Computed values

crystal, symmetry, case, method, remark, result
bare monoclinic HfO2(001) substrate, -, "ordered monolayer of the carboxylic acid C13H10O2 (R-COOH → RCOO* + H*, R = biphenyl-4-yl, H* on a surface anion), Γ = 3.79 molecules nm⁻², 2/cell", rev-vdW-DF2, includes a rearrangement of the surface, "average number of bonds formed with the substrate 3 per molecule; avg. bond length, adsorbate O to substrate Hf 2.33 angstrom"
gas-phase ligand exchange Pt(MeCp)(CH3)3 + Al(C2H5)3 → Pt(C2H5)(MeCp)(CH3)2 + Al(C2H5)2(CH3), -, -, PW6B95-D3(BJ)//ωB97X-D3(BJ), not checked against measurements, 298 K reaction enthalpy -18.5 kJ/mol
tetragonal PbTiO3, P4mm, interstitial F, r2SCAN with HSE06 band edges, a lower state may be missing; the guest may have taken a host atom's site; a further charge may be stable, highest thermodynamically stable charge state 1 e
alpha-quartz SiO2, P3221, "Zr on Si's site next to a vacancy of O, net spin 0 μB at charge 0 and 1 μB at charge -1", DFT (r2SCAN), this method missed its lab check, (-1/0) acceptor level above the valence band 5.84 eV; (-1/0) acceptor level below the conduction band 0.76 eV
SiO2 over Si3N4, -, N atom (bonded to 3 Si at 1.71 to 2.06 Å; 3.2 Å from the defect's centre; 3.2 Å into the amorphous Si3N4 from the interface) at an O vacancy (charge -1; spin moment 1 μB; 0.3 Å into the amorphous Si3N4 from the interface) in a stack, r2SCAN ΔSCF on HSE06 geometries, atoms' shifts narrowly missed their lab check; one small model of the interface; the mean of any spin-split line; the carrier is trapped on other atoms nearby, N 1s binding energy shift relative to the average inside the defect-free amorphous Si3N4 -1.11 eV
aqueous cleavage of the Sn-O bond of Sn(CH3)(OH)2-OSn(OH)2CH3 (a cluster model of a tin-oxo resist) by H2PO4⁻, -, "pathway with the entering group first bound to the metal, at 1 M etchant with 3 more explicit waters", LC-ωPBE-D3(BJ)/SMD//B3LYP-D4, "this method missed its lab check; rough, as its top isn't a saddle; the metal has fewer neighbors than in many solids, so may react far more easily than its film; the metal may hold too few waters; ωB97M-V's barriers on metals are below measured ones; forms with a further bridge, which can be much lower, were left out", Δ‡G at 25 °C (greatest increase from the reactants or any preceding local minimum) 23.5 kJ/mol; log10 of the per-bond transition state theory rate in s⁻¹ at 25 °C in 1 M etchant 8.7
"restructured, hydroxylated tetragonal-phase SrTiO3(001) slab, SrO-terminated, with OH bridging pairs of Sr and lattice OH, with 6.6 HF per square nanometre adsorbed", -, 1.21 nm² surface cell, r2SCAN+rVV10, "a rebuilt layer, which a real surface needn't reach", "initial mean Bader charge on lifted surface O with 1 bonds to added H -1.41 e; Bader charge after modification (mean), lifted surface O bonded to 1 added H -1.26 e; d_avg of uncleaved oxygen–strontium back bonds before the surface is modified (surface O subsequently raised and coordinated by 1 added H) 2.533 angstrom; average length of the remaining back bonds to Sr on the modified surface, for lifted surface O binding 1 added H 2.892 angstrom"
amorphous In-Ga-Zn oxide (In:Ga:Zn = 3:2:1), -, "O atom (neighbours Ga at 1.91 Å (which has 5 O), Zn at 1.97 Å (4 O), Ga at 1.98 Å (4 O), In at 2.23 Å (6 O); 2.34 Å from the defect) at an O vacancy (charge 0; the missing O was bonded to 1 In, 2 Ga and 1 Zn; nearest metals In at 1.6 Å, Ga at 1.6 Å, Ga at 2.7 Å, Zn at 3.1 Å and Ga at 3.2 Å)", LAK with a full core hole on r2SCAN geometries, such values missed their lab check; a learned potential made the glass; the structure isn't a minimum in HSE06, oxygen K-edge absorption threshold shift ΔE relative to the same atom in the absence of the defect -0.30 eV; O K-edge XAS centroid shift vs. the same atom in the defect-free structure -0.05 eV
clean AlN(10-10) surface, -, "surface N atom (bonded to 3 Al, and to Si of the adsorbate; 0.2 Å above the adsorbate-free surface's top heavy atom) beside reacted SiMe3(NHSiMe3) (split into C5H16NSi2 (on Al and N) and CH3 (on Al)), surface concentration Γ = 0.59 nm⁻²", HSE06 ΔSCF on r2SCAN+rVV10 geometries, "its lab check passed, but had no case like this; other products may be lower", BE(N 1s) relative to E_vac of the surface prior to adsorption (single-line experimental calibration) 402.03 eV; ΔBE(N 1s) vs. the substrate peak 0.90 eV
periclase (magnesium monoxide), -, "pair made of substitutional aluminum on the magnesium site and substitutional scandium on the magnesium site (Al_Mg–Sc_Mg), charge +1, spin 1/2, about C2v symmetry, nucleus: O with 5 Mg at 2.03 to 2.12 Å and 1 Sc at 2.20 Å, 2.2 Å from the atom with the most spin, mean of 2 alike", PBEsol on HSE06 geometries, -, a_iso(¹⁷O) -26.8 MHz; ¹⁷O dipolar hyperfine coupling T (A∥ = a_iso + 2T) -2.92 MHz; ¹⁷O CQ -0.27 MHz; N↑ − N↓ in the atom's Voronoi cell 0.030 electrons
the second transition state in the aqueous cleavage of the Si-O bond of SiF3-OSiH3 (a cluster model of SiO2) by F⁻, -, "6 further explicit waters, etchant at 1 mol/L, associative path; at this point: Si-O forms", ωB97M-V/SMD//B3LYP-D4, -, Wiberg bond index of the Si–O bond to the leaving group 0.65; central Si atomic charge (IAO) 2.03 e; partial charge on the leaving oxygen from intrinsic atomic orbital analysis -1.01 e; WBI of the forming Si–O bond 0.05
bixbyite diindium trioxide, -, "substitutional sodium on the indium site (Na_In), charge 0, C2 symmetry, atom: the defect's O, with 1 O, 1 Na and 2 In as neighbours", DFT (r2SCAN), -, "ωE (stiffest axis, all other atoms clamped) 598 cm-1; Einstein wavenumber along the intermediate principal axis (all other atoms fixed) 346 cm-1; Einstein wavenumber along the softest principal axis (all other atoms fixed) 345 cm-1"